{"formula": "Ni4Ti", "sg": "I4/m, no. 87", "xc": "HSE06", "density of electronic states g(E) within roughly 0.4 eV on either side of the Fermi level [states/eV per atom]": 0.704, "isotropic shear modulus μ (Hill approximation) [GPa]": 62.94, "E_VRH [GPa]": 171.2, "elastic stiffness coefficient c11 [GPa]": 277.1, "elastic stiffness coefficient c12 [GPa]": 152.3, "elastic stiffness coefficient c13 [GPa]": 182.6}
{"formula": "AgCd2AlS4", "sg": "I-42m", "case": "Sn substituting for Al, 1 in 4", "xc": "PBEsol", "calculated largest spacing between adjacent energy levels near the Fermi level [eV]": 0.772, "calculated E_LUMO − E_HOMO [eV]": 0.000}
{"formula": "Nb3VO10", "sg": "Pm", "xc": "r2SCAN+rVV10", "conduction-band effective mass [mₑ]": 2.13}
{"formula": "Sn2Sr5(001) slab", "sg": "C2/c, no. 15", "case": "film thickness 4.2 Å", "xc": "PET-OMat-S (machine-learned potential)", "surface formation energy [J/m2]": 0.41}